27R-silicon carbide, free holes by HSE06 + SOC -> Seebeck coefficient at 900 K and a carrier concentration of 1e+21 cm⁻³ 155 μV/K
Sr3AlHO4 (I4/mcm), electron transport by HSE06 + SOC -> Seebeck coefficient at 900 K and a carrier concentration of 1e+18 cm⁻³ -798 μV/K, Seebeck coefficient at 900 K and a carrier concentration of 1e+19 cm⁻³ -599 μV/K, Seebeck coefficient at 900 K and a carrier concentration of 1e+20 cm⁻³ -401 μV/K, Seebeck coefficient at 900 K and a carrier concentration of 1e+21 cm⁻³ -203 μV/K